Computed values

compound  symmetry  theory  result  experiment
tetragonal Na4Ca5Mn2Te9  I4/mmm  r2SCAN  density ρ 4.22 g cm⁻³; energy above the convex hull of competing phases 51 meV/atom; cohesive energy (E_coh) 3.47 eV per atom  -
orthorhombic Cr2VMoO8  Imm2  r²SCAN+U  density ρ 5.12 g cm⁻³; energy above the convex hull of competing phases 30 meV/atom  -
Mn3N2  P63/mmc  r2SCAN  density ρ 5.49 g cm⁻³; energy above the convex hull of competing phases 155 meV/atom; cohesive energy (E_coh) 4.28 eV per atom; density of states at the Fermi energy 0.18 per eV per atom  -
orthorhombic Ba2TiPoO6  Pmmn  HSE06  net spin moment 0.00 Bohr magnetons per atom  -
trigonal NaVTeO6  P3  PBEsol  heat of formation -1.69 eV per atom  -
tetragonal PrMn2Si2  I4/mmm  PBE  shear elastic modulus 72.9 GPa; Young's modulus E 181 GPa  -
hexagonal SrZnOS  P6_3mc  HSE06  calculated band-gap energy 3.88 eV  -
triclinic Na6Si2O7  P1  r2SCAN  heat of formation -2.33 eV per atom  Na6Si2O7 (phase not stated): formation enthalpy -3583 kJ/mol (298 K)